Relaxed structures from a DFT study of an adlayer of CH3O on Al-terminated NiAl(100)

They can include metastable forms and reference structures, such as a clean host or a free molecule. Learned potentials proposed many of the starting structures, and made any amorphous part.

A slab (Al48C8H24Ni36O8), relaxed in rev-vdW-DF2 with the first 48 atoms held:
124
Lattice="10.3862 0 0 -3.9947 9.5872 0 0 0 27.5" pbc="T T F"
Al 1.997 0.4 6
Al 5.992 1.198 6
Al -0.399 1.997 6
Al 3.595 2.796 6
Al 7.59 3.595 6
Al 1.198 4.394 6
Al 5.193 5.193 6
Al -1.198 5.992 6
Al 2.796 6.791 6
Al 6.791 7.59 6
Al 0.399 8.389 6
Al 4.394 9.188 6
Ni 0 0 7.44
Ni 3.995 0.799 7.44
Ni 7.989 1.598 7.44
Ni 1.598 2.397 7.44
Ni 5.593 3.196 7.44
Ni -0.799 3.995 7.44
Ni 3.196 4.794 7.44
Ni 7.19 5.593 7.44
Ni 0.799 6.392 7.44
Ni 4.794 7.19 7.44
Ni -1.598 7.989 7.44
Ni 2.397 8.788 7.44
Al 1.997 0.4 8.881
Al 5.992 1.198 8.881
Al -0.399 1.997 8.881
Al 3.595 2.796 8.881
Al 7.59 3.595 8.881
Al 1.198 4.394 8.881
Al 5.193 5.193 8.881
Al -1.198 5.992 8.881
Al 2.796 6.791 8.881
Al 6.791 7.59 8.881
Al 0.399 8.389 8.881
Al 4.394 9.188 8.881
Ni 0 0 10.321
Ni 3.995 0.799 10.321
Ni 7.989 1.598 10.321
Ni 1.598 2.397 10.321
Ni 5.593 3.196 10.321
Ni -0.799 3.995 10.321
Ni 3.196 4.794 10.321
Ni 7.19 5.593 10.321
Ni 0.799 6.392 10.321
Ni 4.794 7.19 10.321
Ni -1.598 7.989 10.321
Ni 2.397 8.788 10.321
Al 2.021 0.395 11.732
Al -0.42 2.038 11.727
Al 3.606 2.768 11.729
Al 1.18 4.396 11.744
Al 6.78 7.599 11.746
Al 6.015 1.192 11.783
Al 7.591 3.615 11.764
Al 5.186 5.207 11.763
Al -1.22 5.968 11.753
Al 2.787 6.789 11.771
Al 0.44 8.364 11.76
Al 4.382 9.189 11.767
Ni -0.025 0.133 13.122
Ni 4.088 0.697 13.213
Ni 8.005 1.671 13.232
Ni 1.532 2.425 13.157
Ni 5.643 3.21 13.22
Ni 3.149 4.753 13.174
Ni 0.723 6.33 13.227
Ni -1.514 7.933 13.156
Ni -0.802 3.999 13.28
Ni 7.188 5.579 13.256
Ni 4.744 7.187 13.323
Ni 2.416 8.79 13.341
Al 2.009 0.384 14.45
Al 3.582 2.715 14.432
Al 6.828 7.694 14.441
Al 5.15 5.183 14.613
Al 2.728 6.709 14.594
Al 4.466 9.234 14.594
Al 5.962 1.202 14.803
Al -0.375 1.971 14.777
Al 7.556 3.6 14.819
Al 1.23 4.354 14.772
Al -1.255 6.014 14.803
Al 0.38 8.384 14.785
O 9.134 0.712 16.029
O 2.042 5.622 16.016
O 6.738 2.392 16.083
O 0.512 3.102 16.084
O 8.327 4.823 16.088
O -0.451 7.224 16.088
O 1.155 9.583 16.12
O 5.102 5.205 16.387
H 2.765 8.448 16.813
H 6.4 6.741 16.934
H 1.368 1.473 17.087
H 2.343 2.947 17.094
C 1.308 2.571 17.155
H -2.189 7.544 17.209
C 1.899 9.028 17.2
C 5.461 6.234 17.251
H 4.687 7.026 17.308
C -1.105 7.735 17.257
H -0.957 8.825 17.33
C 9.411 0.334 17.375
C 6.201 2.639 17.393
C -1.667 4.572 17.441
C 2.247 5.564 17.428
H 6.372 9.369 17.442
H 5.202 2.182 17.477
H 8.769 3.491 17.63
H 6.09 3.715 17.552
H -0.672 4.999 17.628
H 3.073 4.876 17.667
H 2.505 6.558 17.814
H 1.267 8.351 17.79
H 4.614 9.272 17.756
H 6.276 0.231 17.858
H 1.324 5.229 17.925
H 9.466 1.23 18.013
H 0.87 2.859 18.127
H 7.993 5.029 18.134
H 6.867 2.204 18.157
H -0.696 7.25 18.16
H 5.619 5.844 18.279

A slab (Al48C8H24Ni36O8), relaxed in rev-vdW-DF2 with the first 48 atoms held:
124
Lattice="10.3862 0 0 -3.9947 9.5872 0 0 0 27.5" pbc="T T F"
Al 1.997 0.4 6
Al 5.992 1.198 6
Al -0.399 1.997 6
Al 3.595 2.796 6
Al 7.59 3.595 6
Al 1.198 4.394 6
Al 5.193 5.193 6
Al -1.198 5.992 6
Al 2.796 6.791 6
Al 6.791 7.59 6
Al 0.399 8.389 6
Al 4.394 9.188 6
Ni 0 0 7.44
Ni 3.995 0.799 7.44
Ni 7.989 1.598 7.44
Ni 1.598 2.397 7.44
Ni 5.593 3.196 7.44
Ni -0.799 3.995 7.44
Ni 3.196 4.794 7.44
Ni 7.19 5.593 7.44
Ni 0.799 6.392 7.44
Ni 4.794 7.19 7.44
Ni -1.598 7.989 7.44
Ni 2.397 8.788 7.44
Al 1.997 0.4 8.881
Al 5.992 1.198 8.881
Al -0.399 1.997 8.881
Al 3.595 2.796 8.881
Al 7.59 3.595 8.881
Al 1.198 4.394 8.881
Al 5.193 5.193 8.881
Al -1.198 5.992 8.881
Al 2.796 6.791 8.881
Al 6.791 7.59 8.881
Al 0.399 8.389 8.881
Al 4.394 9.188 8.881
Ni 0 0 10.321
Ni 3.995 0.799 10.321
Ni 7.989 1.598 10.321
Ni 1.598 2.397 10.321
Ni 5.593 3.196 10.321
Ni -0.799 3.995 10.321
Ni 3.196 4.794 10.321
Ni 7.19 5.593 10.321
Ni 0.799 6.392 10.321
Ni 4.794 7.19 10.321
Ni -1.598 7.989 10.321
Ni 2.397 8.788 10.321
Al 2.021 0.396 11.732
Al -0.42 2.039 11.727
Al 3.606 2.769 11.729
Al 1.181 4.397 11.744
Al 6.78 7.6 11.746
Al 6.016 1.193 11.782
Al 7.592 3.615 11.764
Al 5.187 5.207 11.763
Al -1.219 5.968 11.753
Al 2.788 6.789 11.771
Al 0.441 8.364 11.761
Al 4.383 9.19 11.767
Ni -0.024 0.133 13.122
Ni 4.089 0.698 13.213
Ni 8.006 1.672 13.232
Ni 1.533 2.426 13.157
Ni 5.644 3.21 13.219
Ni 3.15 4.754 13.174
Ni 0.724 6.331 13.228
Ni -1.513 7.934 13.156
Ni -0.801 4 13.28
Ni 7.189 5.579 13.255
Ni 4.745 7.188 13.323
Ni 2.418 8.792 13.34
Al 2.01 0.385 14.449
Al 3.583 2.716 14.431
Al 6.828 7.695 14.441
Al 5.152 5.184 14.612
Al 2.729 6.711 14.594
Al 4.468 9.236 14.595
Al 5.964 1.205 14.803
Al -0.372 1.974 14.777
Al 7.559 3.603 14.819
Al 1.233 4.357 14.772
Al -1.253 6.018 14.803
Al 0.383 8.387 14.784
O 9.138 0.716 16.029
O 2.047 5.627 16.016
O 6.742 2.396 16.082
O 0.517 3.106 16.083
O 8.332 4.826 16.088
O -0.449 7.23 16.088
O 1.159 9.586 16.12
O 5.106 5.201 16.386
H 2.775 8.459 16.812
H 6.432 6.701 16.964
H 1.375 1.48 17.09
H 2.35 2.953 17.089
C 1.316 2.578 17.154
H -2.192 7.579 17.194
C 1.903 9.03 17.199
C 5.467 6.229 17.252
H 4.717 7.046 17.274
C -1.104 7.747 17.254
H -0.935 8.833 17.334
C 9.415 0.344 17.376
C 6.212 2.642 17.394
C -1.657 4.577 17.44
C 2.261 5.571 17.427
H 6.375 9.375 17.444
H 5.209 2.191 17.48
H 8.777 3.496 17.631
H 6.108 3.718 17.558
H -0.66 5.001 17.622
H 3.079 4.873 17.663
H 2.537 6.563 17.807
H 1.274 8.344 17.782
H 4.617 9.286 17.762
H 6.271 0.232 17.863
H 1.337 5.252 17.932
H 9.475 1.242 18.01
H 0.882 2.87 18.126
H 8.008 5.037 18.135
H 6.878 2.201 18.155
H -0.714 7.248 18.158
H 5.574 5.844 18.288

A slab (Al48C8H24Ni36O8), relaxed in rev-vdW-DF2 with the first 48 atoms held:
124
Lattice="10.3862 0 0 -3.9947 9.5872 0 0 0 27.5" pbc="T T F"
Al 1.997 0.4 6
Al 5.992 1.198 6
Al -0.399 1.997 6
Al 3.595 2.796 6
Al 7.59 3.595 6
Al 1.198 4.394 6
Al 5.193 5.193 6
Al -1.198 5.992 6
Al 2.796 6.791 6
Al 6.791 7.59 6
Al 0.399 8.389 6
Al 4.394 9.188 6
Ni 0 0 7.44
Ni 3.995 0.799 7.44
Ni 7.989 1.598 7.44
Ni 1.598 2.397 7.44
Ni 5.593 3.196 7.44
Ni -0.799 3.995 7.44
Ni 3.196 4.794 7.44
Ni 7.19 5.593 7.44
Ni 0.799 6.392 7.44
Ni 4.794 7.19 7.44
Ni -1.598 7.989 7.44
Ni 2.397 8.788 7.44
Al 1.997 0.4 8.881
Al 5.992 1.198 8.881
Al -0.399 1.997 8.881
Al 3.595 2.796 8.881
Al 7.59 3.595 8.881
Al 1.198 4.394 8.881
Al 5.193 5.193 8.881
Al -1.198 5.992 8.881
Al 2.796 6.791 8.881
Al 6.791 7.59 8.881
Al 0.399 8.389 8.881
Al 4.394 9.188 8.881
Ni 0 0 10.321
Ni 3.995 0.799 10.321
Ni 7.989 1.598 10.321
Ni 1.598 2.397 10.321
Ni 5.593 3.196 10.321
Ni -0.799 3.995 10.321
Ni 3.196 4.794 10.321
Ni 7.19 5.593 10.321
Ni 0.799 6.392 10.321
Ni 4.794 7.19 10.321
Ni -1.598 7.989 10.321
Ni 2.397 8.788 10.321
Al 2.006 0.379 11.73
Al -0.453 1.987 11.736
Al 3.599 2.778 11.718
Al 1.174 4.438 11.74
Al 5.194 5.188 11.731
Al 6.018 1.207 11.761
Al 7.57 3.598 11.775
Al -1.166 6.005 11.791
Al 2.796 6.798 11.773
Al 6.815 7.606 11.751
Al 0.412 8.331 11.777
Al 4.386 9.205 11.757
Ni 1.499 2.419 13.036
Ni 4.081 0.718 13.139
Ni 3.168 4.773 13.145
Ni 4.814 7.21 13.148
Ni -0.843 4.006 13.175
Ni 7.227 5.62 13.229
Ni 2.369 8.806 13.206
Ni 10.377 0.008 13.282
Ni 7.943 1.634 13.338
Ni 5.585 3.178 13.256
Ni -1.552 7.954 13.27
Ni 0.955 6.409 13.472
Al 2.04 0.47 14.446
Al 3.506 2.728 14.424
Al 5.174 5.184 14.497
Al -0.361 2.027 14.598
Al 1.188 4.274 14.592
Al 6.804 7.616 14.621
Al 4.387 9.2 14.58
Al 5.937 1.256 14.796
Al 7.554 3.633 14.802
Al -1.161 6.009 14.803
Al 3.031 6.812 14.816
Al 0.387 8.41 14.818
O 0.374 3.151 15.994
O -1.989 4.821 16.043
O 4.188 5.682 15.998
O 3.644 8.287 16.026
O 5.126 0.073 16.077
O 6.685 2.474 16.125
O -0.4 7.224 16.136
O 6.738 7.533 16.384
H 3.525 3.894 16.848
H 8.429 1.872 17.123
H 1.823 2.17 17.141
C 3.895 4.899 17.142
H -3.462 9.473 17.132
H 3.358 0.366 17.153
H 1.388 7.154 17.216
C 4.446 0.508 17.261
C 7.339 1.97 17.294
C 0.897 2.765 17.262
H 0.391 5.676 17.301
C 0.352 6.777 17.266
H 4.636 1.578 17.435
C 8.069 5.045 17.417
C 4.013 8.214 17.404
C -3.173 8.422 17.35
H -2.069 8.396 17.424
H 6.944 0.98 17.545
H 7.005 4.825 17.592
H 4.653 7.341 17.582
H -2.148 6.094 17.675
H 4.574 9.114 17.69
H 0.155 2.157 17.805
H 4.805 4.769 17.753
H 3.121 5.391 17.755
H 1.126 3.662 17.862
H 3.102 8.156 18.026
H 7.172 2.645 18.146
H -1.697 4.396 18.059
H 0.807 9.517 18.131
H -0.111 7.145 18.198
H 6.798 8.164 18.345

A slab (Al48C9H27Ni36O9), relaxed in rev-vdW-DF2 with the first 48 atoms held:
129
Lattice="10.3862 0 0 -3.9947 9.5872 0 0 0 27.5" pbc="T T F"
Al 1.997 0.4 6
Al 5.992 1.198 6
Al -0.399 1.997 6
Al 3.595 2.796 6
Al 7.59 3.595 6
Al 1.198 4.394 6
Al 5.193 5.193 6
Al -1.198 5.992 6
Al 2.796 6.791 6
Al 6.791 7.59 6
Al 0.399 8.389 6
Al 4.394 9.188 6
Ni 0 0 7.44
Ni 3.995 0.799 7.44
Ni 7.989 1.598 7.44
Ni 1.598 2.397 7.44
Ni 5.593 3.196 7.44
Ni -0.799 3.995 7.44
Ni 3.196 4.794 7.44
Ni 7.19 5.593 7.44
Ni 0.799 6.392 7.44
Ni 4.794 7.19 7.44
Ni -1.598 7.989 7.44
Ni 2.397 8.788 7.44
Al 1.997 0.4 8.881
Al 5.992 1.198 8.881
Al -0.399 1.997 8.881
Al 3.595 2.796 8.881
Al 7.59 3.595 8.881
Al 1.198 4.394 8.881
Al 5.193 5.193 8.881
Al -1.198 5.992 8.881
Al 2.796 6.791 8.881
Al 6.791 7.59 8.881
Al 0.399 8.389 8.881
Al 4.394 9.188 8.881
Ni 0 0 10.321
Ni 3.995 0.799 10.321
Ni 7.989 1.598 10.321
Ni 1.598 2.397 10.321
Ni 5.593 3.196 10.321
Ni -0.799 3.995 10.321
Ni 3.196 4.794 10.321
Ni 7.19 5.593 10.321
Ni 0.799 6.392 10.321
Ni 4.794 7.19 10.321
Ni -1.598 7.989 10.321
Ni 2.397 8.788 10.321
Al 1.955 0.433 11.729
Al 5.992 1.151 11.729
Al 3.569 2.796 11.727
Al 7.603 3.582 11.75
Al 5.204 5.168 11.73
Al -1.162 6.009 11.731
Al 2.817 6.759 11.733
Al 6.785 7.619 11.715
Al 0.425 8.388 11.735
Al -0.432 2.038 11.8
Al 1.189 4.4 11.778
Al 4.404 9.181 11.781
Ni 5.561 3.105 13.14
Ni 7.239 5.617 13.108
Ni -1.537 8.081 13.139
Ni 3.929 0.778 13.163
Ni 3.198 4.772 13.229
Ni 0.877 6.415 13.2
Ni 4.772 7.117 13.206
Ni 2.431 8.673 13.195
Ni -0.041 0.111 13.261
Ni 7.918 1.551 13.289
Ni 1.566 2.448 13.254
Ni -0.767 4.082 13.35
Al 6.803 7.604 14.398
Al 5.898 1.058 14.538
Al 7.519 3.621 14.527
Al 5.297 5.118 14.541
Al -1.208 6.12 14.521
Al 1.957 0.403 14.613
Al 3.616 2.774 14.578
Al 0.352 8.355 14.735
Al -0.432 2.085 14.814
Al 1.242 4.417 14.847
Al 2.898 6.796 14.775
Al 4.459 9.224 14.75
O 6.408 4.292 15.942
O -0.582 7.084 16.012
O 1.147 9.565 15.979
O 9.148 0.91 16.103
O 0.378 3.249 16.125
O 2.027 5.701 16.062
O 3.739 8.053 16.065
O 3.634 3.207 16.291
O 2.097 0.431 16.378
H 7.281 1.618 16.722
H -2.727 8.191 16.94
H 7.171 5.927 16.99
C 8.29 1.401 17.128
H 4.987 6.716 17.079
C 6.844 4.883 17.159
C 4.592 7.738 17.174
H 5.44 8.432 17.202
H 5.276 2.479 17.328
H -0.388 5.433 17.269
C -0.5 6.527 17.328
C 4.188 2.643 17.442
H 3.51 5.179 17.433
C 2.483 5.563 17.413
C -2.435 9.183 17.351
C 1.319 9.302 17.372
C 0.718 2.861 17.466
H 1.916 8.391 17.512
H 8.679 2.337 17.553
H 1.802 2.844 17.592
H 7.691 4.314 17.576
H 3.705 1.684 17.687
H 0.337 1.857 17.662
H 0.651 0.028 17.816
H 0.334 9.184 17.844
H 5.834 0.545 17.862
H 8.196 0.657 17.935
H 6.021 4.879 17.893
H 2.444 6.54 17.912
H -1.418 6.755 17.892
H 0.35 6.94 17.878
H 1.841 4.875 17.966
H 4.036 7.817 18.123
H 0.253 3.561 18.185
H -1.708 9.007 18.167
H 4.053 3.328 18.306

A slab (Al48C9H27Ni36O9), relaxed in rev-vdW-DF2 with the first 48 atoms held:
129
Lattice="10.3862 0 0 -3.9947 9.5872 0 0 0 27.5" pbc="T T F"
Al 1.997 0.4 6
Al 5.992 1.198 6
Al -0.399 1.997 6
Al 3.595 2.796 6
Al 7.59 3.595 6
Al 1.198 4.394 6
Al 5.193 5.193 6
Al -1.198 5.992 6
Al 2.796 6.791 6
Al 6.791 7.59 6
Al 0.399 8.389 6
Al 4.394 9.188 6
Ni 0 0 7.44
Ni 3.995 0.799 7.44
Ni 7.989 1.598 7.44
Ni 1.598 2.397 7.44
Ni 5.593 3.196 7.44
Ni -0.799 3.995 7.44
Ni 3.196 4.794 7.44
Ni 7.19 5.593 7.44
Ni 0.799 6.392 7.44
Ni 4.794 7.19 7.44
Ni -1.598 7.989 7.44
Ni 2.397 8.788 7.44
Al 1.997 0.4 8.881
Al 5.992 1.198 8.881
Al -0.399 1.997 8.881
Al 3.595 2.796 8.881
Al 7.59 3.595 8.881
Al 1.198 4.394 8.881
Al 5.193 5.193 8.881
Al -1.198 5.992 8.881
Al 2.796 6.791 8.881
Al 6.791 7.59 8.881
Al 0.399 8.389 8.881
Al 4.394 9.188 8.881
Ni 0 0 10.321
Ni 3.995 0.799 10.321
Ni 7.989 1.598 10.321
Ni 1.598 2.397 10.321
Ni 5.593 3.196 10.321
Ni -0.799 3.995 10.321
Ni 3.196 4.794 10.321
Ni 7.19 5.593 10.321
Ni 0.799 6.392 10.321
Ni 4.794 7.19 10.321
Ni -1.598 7.989 10.321
Ni 2.397 8.788 10.321
Al 1.965 0.398 11.737
Al 5.991 1.164 11.716
Al 3.565 2.82 11.714
Al 7.595 3.583 11.73
Al 5.198 5.183 11.732
Al -1.162 6.008 11.749
Al 2.796 6.761 11.747
Al 6.795 7.61 11.73
Al 0.415 8.39 11.736
Al -0.417 2.019 11.778
Al 1.187 4.408 11.784
Al 4.427 9.185 11.763
Ni 3.92 0.837 13.124
Ni 5.554 3.137 13.118
Ni 7.253 5.594 13.102
Ni 2.486 8.72 13.145
Ni 1.583 2.429 13.207
Ni 4.755 7.133 13.216
Ni -0.017 0.086 13.259
Ni 7.944 1.579 13.253
Ni -0.803 4.024 13.266
Ni 3.177 4.798 13.252
Ni 0.842 6.394 13.284
Ni -1.538 8.021 13.262
Al 6.787 7.576 14.424
Al 5.914 1.113 14.505
Al 7.495 3.624 14.536
Al 5.286 5.135 14.544
Al 0.456 8.468 14.522
Al 1.984 0.393 14.621
Al 3.609 2.799 14.575
Al -1.21 6.037 14.644
Al 4.45 9.229 14.736
Al -0.413 2.056 14.767
Al 2.862 6.815 14.802
Al 1.217 4.446 14.874
O 5.121 0.004 15.916
O 6.361 4.307 15.927
O 0.466 3.15 16.034
O 9.119 0.932 16.064
O 1.995 5.719 16.1
O 3.689 8.091 16.051
O 3.617 3.211 16.291
O 2.065 0.441 16.387
O -1.153 5.588 16.356
H 7.216 1.518 16.708
H -2.773 8.191 16.907
C 8.265 1.497 17.058
C 6.591 4.84 17.23
H 6.894 5.896 17.167
H 4.87 6.812 17.213
C 4.463 7.831 17.232
H 8.553 2.536 17.275
H -0.336 7.255 17.303
H 5.302 8.534 17.286
C -2.494 9.182 17.335
C 1.264 9.256 17.298
H 5.2 2.407 17.373
C 4.113 2.602 17.449
C 0.64 2.875 17.428
H 1.671 8.243 17.4
H 3.461 5.248 17.511
C 2.414 5.573 17.463
C -0.843 6.299 17.518
H 3.594 1.652 17.648
H 0.246 1.881 17.654
H 1.704 2.877 17.677
H 7.394 4.283 17.734
H 0.579 0.021 17.777
H 5.935 0.369 17.804
H 5.665 4.754 17.82
H 0.28 9.307 17.785
H 8.32 0.909 17.99
H 0.09 3.622 18.024
H 1.8 4.832 17.973
H 2.295 6.53 17.988
H -1.751 6.536 18.108
H 3.838 7.952 18.132
H -0.18 5.71 18.176
H -1.789 8.991 18.169
H 3.962 3.269 18.322

A slab (Al48C9H27Ni36O9), relaxed in rev-vdW-DF2 with the first 48 atoms held:
129
Lattice="10.3862 0 0 -3.9947 9.5872 0 0 0 27.5" pbc="T T F"
Al 1.997 0.4 6
Al 5.992 1.198 6
Al -0.399 1.997 6
Al 3.595 2.796 6
Al 7.59 3.595 6
Al 1.198 4.394 6
Al 5.193 5.193 6
Al -1.198 5.992 6
Al 2.796 6.791 6
Al 6.791 7.59 6
Al 0.399 8.389 6
Al 4.394 9.188 6
Ni 0 0 7.44
Ni 3.995 0.799 7.44
Ni 7.989 1.598 7.44
Ni 1.598 2.397 7.44
Ni 5.593 3.196 7.44
Ni -0.799 3.995 7.44
Ni 3.196 4.794 7.44
Ni 7.19 5.593 7.44
Ni 0.799 6.392 7.44
Ni 4.794 7.19 7.44
Ni -1.598 7.989 7.44
Ni 2.397 8.788 7.44
Al 1.997 0.4 8.881
Al 5.992 1.198 8.881
Al -0.399 1.997 8.881
Al 3.595 2.796 8.881
Al 7.59 3.595 8.881
Al 1.198 4.394 8.881
Al 5.193 5.193 8.881
Al -1.198 5.992 8.881
Al 2.796 6.791 8.881
Al 6.791 7.59 8.881
Al 0.399 8.389 8.881
Al 4.394 9.188 8.881
Ni 0 0 10.321
Ni 3.995 0.799 10.321
Ni 7.989 1.598 10.321
Ni 1.598 2.397 10.321
Ni 5.593 3.196 10.321
Ni -0.799 3.995 10.321
Ni 3.196 4.794 10.321
Ni 7.19 5.593 10.321
Ni 0.799 6.392 10.321
Ni 4.794 7.19 10.321
Ni -1.598 7.989 10.321
Ni 2.397 8.788 10.321
Al 1.955 0.429 11.708
Al 5.978 1.16 11.729
Al 3.564 2.786 11.743
Al -1.156 5.988 11.719
Al 6.788 7.624 11.713
Al 0.437 8.376 11.716
Al -0.437 2.054 11.783
Al 7.581 3.61 11.759
Al 1.205 4.391 11.784
Al 5.215 5.177 11.758
Al 2.85 6.748 11.756
Al 4.366 9.183 11.752
Ni 10.286 0.078 13.135
Ni -1.533 8.034 13.067
Ni 3.93 0.728 13.173
Ni 5.525 3.087 13.182
Ni 7.269 5.71 13.175
Ni 0.903 6.401 13.194
Ni 2.411 8.673 13.195
Ni 7.899 1.594 13.255
Ni 1.539 2.441 13.295
Ni -0.778 4.063 13.336
Ni 3.23 4.737 13.269
Ni 4.851 7.194 13.261
Al 1.916 0.379 14.482
Al 5.885 1.045 14.543
Al 7.501 3.646 14.518
Al 5.305 5.149 14.544
Al -1.155 6.099 14.51
Al 6.878 7.705 14.511
Al 3.594 2.714 14.635
Al 0.361 8.34 14.71
Al 4.404 9.248 14.701
Al -0.442 2.091 14.778
Al 1.229 4.405 14.836
Al 2.91 6.787 14.76
O -2.803 8.907 15.896
O 6.397 4.3 15.969
O -0.585 7.052 16.022
O 1.062 9.546 16.023
O 9.123 0.926 16.057
O 0.328 3.255 16.149
O 2.051 5.668 16.054
O 3.724 8.081 16.056
O 3.499 2.826 16.396
H 7.213 1.525 16.654
H 7.287 5.949 16.889
C 8.246 1.454 17.046
H 5.139 6.884 17.022
C 6.889 4.945 17.135
H 3.74 5.22 17.191
H -0.419 5.356 17.222
C 4.576 7.819 17.173
H 5.34 2.402 17.274
H 8.547 2.471 17.336
C 2.666 5.426 17.321
C -0.419 6.453 17.312
H 5.296 8.636 17.286
C -2.598 8.931 17.3
H 1.912 8.266 17.432
C 1.342 9.202 17.381
H 1.742 2.61 17.538
C 4.281 2.594 17.523
C 0.669 2.834 17.476
H -1.551 9.178 17.533
H 7.703 4.354 17.587
H 0.108 1.929 17.732
H -2.836 7.95 17.737
H 0.744 0.097 17.768
H 2.214 4.566 17.814
H 0.522 6.763 17.773
H 5.925 0.401 17.867
H 8.243 0.811 17.943
H 6.081 5.052 17.877
H 0.4 9.088 17.94
H 2.544 6.308 17.967
H -1.243 6.747 17.981
H 3.898 1.733 18.105
H 3.989 7.735 18.103
H 4.269 3.47 18.205
H 0.398 3.617 18.206

A slab (Al48C9H27Ni36O9), relaxed in rev-vdW-DF2 with the first 48 atoms held:
129
Lattice="10.3862 0 0 -3.9947 9.5872 0 0 0 27.5" pbc="T T F"
Al 1.997 0.4 6
Al 5.992 1.198 6
Al -0.399 1.997 6
Al 3.595 2.796 6
Al 7.59 3.595 6
Al 1.198 4.394 6
Al 5.193 5.193 6
Al -1.198 5.992 6
Al 2.796 6.791 6
Al 6.791 7.59 6
Al 0.399 8.389 6
Al 4.394 9.188 6
Ni 0 0 7.44
Ni 3.995 0.799 7.44
Ni 7.989 1.598 7.44
Ni 1.598 2.397 7.44
Ni 5.593 3.196 7.44
Ni -0.799 3.995 7.44
Ni 3.196 4.794 7.44
Ni 7.19 5.593 7.44
Ni 0.799 6.392 7.44
Ni 4.794 7.19 7.44
Ni -1.598 7.989 7.44
Ni 2.397 8.788 7.44
Al 1.997 0.4 8.881
Al 5.992 1.198 8.881
Al -0.399 1.997 8.881
Al 3.595 2.796 8.881
Al 7.59 3.595 8.881
Al 1.198 4.394 8.881
Al 5.193 5.193 8.881
Al -1.198 5.992 8.881
Al 2.796 6.791 8.881
Al 6.791 7.59 8.881
Al 0.399 8.389 8.881
Al 4.394 9.188 8.881
Ni 0 0 10.321
Ni 3.995 0.799 10.321
Ni 7.989 1.598 10.321
Ni 1.598 2.397 10.321
Ni 5.593 3.196 10.321
Ni -0.799 3.995 10.321
Ni 3.196 4.794 10.321
Ni 7.19 5.593 10.321
Ni 0.799 6.392 10.321
Ni 4.794 7.19 10.321
Ni -1.598 7.989 10.321
Ni 2.397 8.788 10.321
Al 1.999 0.39 11.719
Al -0.425 2.011 11.745
Al 3.603 2.8 11.717
Al 6.786 7.583 11.729
Al 0.42 8.375 11.742
Al 6.01 1.206 11.765
Al 7.609 3.588 11.77
Al 1.196 4.413 11.761
Al 5.195 5.204 11.761
Al -1.196 5.963 11.764
Al 2.782 6.803 11.768
Al 4.37 9.186 11.763
Ni 10.318 0.058 13.149
Ni 1.547 2.413 13.126
Ni -1.529 7.929 13.144
Ni 4.062 0.739 13.16
Ni 5.656 3.217 13.209
Ni 3.171 4.849 13.219
Ni 4.714 7.214 13.241
Ni 7.983 1.58 13.27
Ni -0.764 3.977 13.269
Ni 7.22 5.525 13.261
Ni 0.787 6.409 13.252
Ni 2.375 8.805 13.256
Al 1.996 0.375 14.408
Al 3.592 2.766 14.383
Al 6.807 7.623 14.401
Al 5.182 5.21 14.611
Al 1.268 4.421 14.743
Al 5.916 1.202 14.789
Al -0.308 1.999 14.759
Al 7.59 3.543 14.792
Al -1.25 5.937 14.765
Al 2.824 6.846 14.82
Al 0.298 8.364 14.774
Al 4.458 9.211 14.776
O 0.678 3.151 16.045
O 1.986 5.658 16.047
O 9.294 0.816 16.067
O 6.74 2.375 16.065
O 8.361 4.716 16.099
O -0.572 7.143 16.087
O 3.647 8.087 16.091
O 1.071 9.559 16.061
O 4.951 5.213 16.374
H 1.919 1.674 16.827
H 0.665 0.205 17.008
C 1.603 2.707 17.041
H 2.516 3.327 17.034
H 5.724 7.053 16.961
H -2.405 6.908 17.055
C -1.477 7.485 17.147
H -1.744 8.55 17.101
C 9.989 0.386 17.24
H 3.634 0.845 17.31
C 5.541 6.025 17.338
C 4.535 0.211 17.366
H 5.154 2.764 17.375
C 6.253 2.77 17.352
C -1.497 4.395 17.391
C 3.304 8.503 17.416
H 7.399 0.007 17.502
H 8.955 3.305 17.523
H -0.497 4.823 17.501
C 1.867 5.768 17.462
H 6.572 3.786 17.575
H 5.582 9.034 17.618
H 6.516 5.636 17.683
H 1.23 6.625 17.726
H 2.279 8.229 17.654
H 0.277 8.848 17.841
H 1.399 4.872 17.88
H 2.862 5.878 17.915
H 5.276 0.699 18.002
H -0.479 1.153 18.028
H 1.139 2.746 18.043
H 6.661 2.096 18.127
H -1.019 7.259 18.127
H 8.244 4.811 18.185
H 4.894 6.1 18.235
H 3.967 8.021 18.152
